Calculated properties

| formula | case | method | remark | result |
|---|---|---|---|---|
| Si₂₇C₁₈O₄₅H₅₄ model of porous organosilicate glass (SiCOH) with two methyls for every three silicon atoms | one CO2 molecule, at one cell's bottleneck, centred 2.25 Å from the nearest atom of the undisturbed glass, closest contact O to H 2.63 Å | transition-state theory on r2SCAN+rVV10 | not checked against measurements; the glass is a bond-switching model; may hold only below about 10^5 Pa; the gas only turns or shifts at the saddle; the top is approximate, as no saddle converged; uncertain by an order of magnitude or more; a real film may be far more permeable | common logarithm of that cell's permeation coefficient in mol/(m s Pa) for a dilute gas at 25 °C -11.6 |
| low-k organosilicate glass (SiCOH) with a 1:3 CH3:Si ratio (Si₃₀C₁₀O₅₅H₃₀ supercell) | one CO2 molecule | transition-state theory on r2SCAN+rVV10 | not checked against measurements; the glass is a bond-switching model; uncertain by an order of magnitude or more; a real film may be far more permeable; in some cells one of the path's saddles is unconfirmed, so the barrier may be too low | log10 P (P in mol m⁻¹ s⁻¹ Pa⁻¹, dilute gas, 200 °C, median of 5 cells) -17.7; log10 P (P in mol m⁻¹ s⁻¹ Pa⁻¹, dilute gas, 400 °C, median of 5 cells) -16.8 |
| organosilicate glass (SiCOH) with one methyl group to each Si (modelled as Si22C22O33H66) | one CH4 molecule | transition-state theory on rev-vdW-DF2 on r2SCAN+rVV10 geometries | not checked against measurements; the glass is a bond-switching model; uncertain by an order of magnitude or more; a real film may be far more permeable; in some cells what the saddle joins is unconfirmed, or the top is approximate, as no saddle converged, or the gas only turns or shifts at the saddle, or a lower path may be missing, or one of the path's saddles is unconfirmed, so the barrier may be too low | log10 P (P in mol m⁻¹ s⁻¹ Pa⁻¹, dilute gas, 25 °C, median of 5 cells) -21.4; log10 P (P in mol m⁻¹ s⁻¹ Pa⁻¹, dilute gas, 200 °C, median of 5 cells) -18.7; log10 P (P in mol m⁻¹ s⁻¹ Pa⁻¹, dilute gas, 400 °C, median of 5 cells) -17.3 |
| low-density amorphous form of SiO₂ | one CH4 molecule, at one cell's bottleneck, in a ring of 10 Si and 10 O atoms, centred 2.79 Å from the nearest atom of the undisturbed glass, closest contact H to O 2.42 Å | transition-state theory on r2SCAN+rVV10 | not checked against measurements; the glass is a bond-switching model; uncertain by an order of magnitude or more; a real film may be far more permeable | common logarithm of that cell's permeation coefficient in mol/(m s Pa) for a dilute gas at 25 °C -15.0; common logarithm of that cell's permeation coefficient in mol/(m s Pa) for a dilute gas at 200 °C -14.7; common logarithm of that cell's permeation coefficient in mol/(m s Pa) for a dilute gas at 400 °C -14.4; common logarithm of that cell's permeation coefficient in mol/(m s Pa) for a dilute gas at 900 °C -13.9 |
| a-SiOC (9 at.% C, H-free, Si₄₂C₁₀O₆₄ supercell) | one Ne atom | transition-state theory on PBE0-D3(BJ) on r2SCAN+rVV10 geometries | not checked against measurements; the glass is a bond-switching model; uncertain by an order of magnitude or more; a real film may be far more permeable; in some cells the top is approximate, as no saddle converged | log10 P (P in mol m⁻¹ s⁻¹ Pa⁻¹, dilute gas, 25 °C, median of 5 cells) -18.2; log10 P (P in mol m⁻¹ s⁻¹ Pa⁻¹, dilute gas, 200 °C, median of 5 cells) -16.5; log10 P (P in mol m⁻¹ s⁻¹ Pa⁻¹, dilute gas, 400 °C, median of 5 cells) -15.6; log10 P (P in mol m⁻¹ s⁻¹ Pa⁻¹, dilute gas, 900 °C, median of 5 cells) -14.7 |
| hydrogenated amorphous silicon carbonitride (SiCN:H) with 39% H (modelled as Si36N22C28H54) | one N2 molecule | transition-state theory on r2SCAN+rVV10 | not checked against measurements; the glass is a bond-switching model; uncertain by an order of magnitude or more; a real film may be far more permeable; in some cells the top is approximate, as no saddle converged, or a lower path may be missing | log10 P (P in mol m⁻¹ s⁻¹ Pa⁻¹, dilute gas, 25 °C, median of 5 cells) -23.9; log10 P (P in mol m⁻¹ s⁻¹ Pa⁻¹, dilute gas, 200 °C, median of 5 cells) -20.5; log10 P (P in mol m⁻¹ s⁻¹ Pa⁻¹, dilute gas, 400 °C, median of 5 cells) -18.7 |
| AlN in non-crystalline form | one He atom, at one cell's bottleneck, in a ring of 4 Al and 4 N atoms, centred 1.69 Å from the nearest atom of the undisturbed glass, closest contact He to Al 1.80 Å | transition-state theory on r2SCAN+rVV10 | not checked against measurements; a learned potential made the glass; bonds of the glass change; counted from a lower form of the glass; uncertain by an order of magnitude or more; a real film may be far more permeable | common logarithm of that cell's permeation coefficient in mol/(m s Pa) for a dilute gas at 25 °C -55.0; common logarithm of that cell's permeation coefficient in mol/(m s Pa) for a dilute gas at 200 °C -39.6; common logarithm of that cell's permeation coefficient in mol/(m s Pa) for a dilute gas at 400 °C -31.8 |
| amorphous SiO2 with one OH group to six Si (modelled as Si36O75H6) | one CO2 molecule | transition-state theory on PBE0-D3(BJ) on r2SCAN+rVV10 geometries | not checked against measurements; the glass is a bond-switching model; uncertain by an order of magnitude or more; a real film may be far more permeable; in some cells a lower path may be missing | log10 P (P in mol m⁻¹ s⁻¹ Pa⁻¹, dilute gas, 200 °C, median of 5 cells) -22.3; log10 P (P in mol m⁻¹ s⁻¹ Pa⁻¹, dilute gas, 400 °C, median of 5 cells) -20.2 |